DFT results

SevenNet-0 (machine-learned potential) predicts that Ag₃ScAs₂O₈ (#12) (under 2 GPa) has a mean atomic volume of 13.7 A^3/atom.